Calculated properties

Hf(cyclo[CCHCHCHCH])CpCl2 adsorbed on Hf/N-terminated HfN(100); rev-vdW-DF2; net Bader charge of the adsorbate: -1.47 e; ΔWF on adsorption, 1.54 nm² per adsorbate: 0.45 eV; wavenumber of the stiffest harmonic adsorbate mode: 3175 cm-1
SiMe2(NMe2)2 adsorbed on bare GaAs(110), coverage 0.74 per nm², intact; r2SCAN+rVV10; net Bader charge of the adsorbate: 0.06 e; E_vac(after adsorption) − E_vac(before adsorption): -1.05 eV
ZrCl₄ on the clean rutile GeO₂(110) surface, non-dissociative adsorption, θ = 0.93 nm⁻²; r2SCAN+rVV10; net Bader charge of the adsorbate: 0.17 e; E_vac(after adsorption) − E_vac(before adsorption): 0.34 eV
acetylacetone (enol) adsorbed on AlN(10-10), with one F on each top Al and one H on each top N, non-dissociative adsorption, θ = 1.08 nm⁻²; r2SCAN+rVV10; net Bader charge of the adsorbate: 0.04 e; E_vac(after adsorption) − E_vac(before adsorption): -1.13 eV
SiH₂I/Si-terminated NiSi₂(111) with an Cl precoverage of 8.7 nm⁻², 1.15 nm² surface supercell; rev-vdW-DF2 (remark: the surface itself rearranges; an adsorbed state may be short-lived); net Bader charge of the adsorbate: 0.13 e; work-function difference between the surface with and without the adsorbate: -0.05 eV; wavenumber of the stiffest harmonic adsorbate mode: 2210 cm-1
(CH₃)₃CNH₂ on PF₃-precovered Ru(0001) (2.9 PF₃/nm²), 1.02 nm² surface supercell; rev-vdW-DF2; net Bader charge of the adsorbate: 0.19 e; work-function difference between the surface with and without the adsorbate: -0.92 eV; wavenumber of the stiffest harmonic adsorbate mode: 3331 cm-1
SiH3CH3 adsorbed on Si-terminated Mo3Si(110) precovered with 7.4 Br per nm², 1.35 nm² cell; rev-vdW-DF2; net Bader charge of the adsorbate: -0.01 e; work-function difference between the surface with and without the adsorbate: 0.05 eV; wavenumber of the stiffest harmonic adsorbate mode: 3025 cm-1
MoI₄ on Si-precovered Mo(110) (10.7 Si/nm²), 1.12 nm² surface supercell; rev-vdW-DF2 (remark: an adsorbed state may be short-lived); net Bader charge of the adsorbate: -0.53 e; work-function difference between the surface with and without the adsorbate: -0.01 eV; wavenumber of the stiffest harmonic adsorbate mode: 214 cm-1
Rh(cyclo[CH₂CH₂CHCHCH₂CHCHCH])(EtCp)* on Rh(100); rev-vdW-DF2 (remark: a bond is so stretched that an adsorbate may be little more than its pieces); net Bader charge of the adsorbate: -0.30 e; ΔWF on adsorption, 1.82 nm² per adsorbate: -1.11 eV; wavenumber of the stiffest harmonic adsorbate mode: 3082 cm-1
Ta(NMe2)5 adsorbed on fluorinated β-Ga2O3(010), with 2.9 terminal F and 8.7 bridging F per nm², non-dissociative adsorption, θ = 0.73 nm⁻²; r2SCAN+rVV10 (remark: partly dissociated, with a bond stretched by over 18%; the surface is metastable, as it has a lower form; a bond of the surface opens); net Bader charge of the adsorbate: 0.56 e; E_vac(after adsorption) − E_vac(before adsorption): -1.98 eV
atomic H adsorbed on Al/Rh-terminated RhAl(110) precovered with 5.9 Al(CH₃) per nm², 1.01 nm² surface supercell; rev-vdW-DF2; net Bader charge of the adsorbate: -0.28 e; work-function difference between the surface with and without the adsorbate: -0.08 eV; wavenumber of the stiffest harmonic adsorbate mode: 1072 cm-1
Ru/Si-terminated CsCl-type RuSi(110) precovered with 14.4 Si per nm², with SiH₃CH₃ adsorbed, 0.97 nm² surface supercell; rev-vdW-DF2; net Bader charge of the adsorbate: -0.03 e; work-function difference between the surface with and without the adsorbate: -0.01 eV; wavenumber of the stiffest harmonic adsorbate mode: 3021 cm-1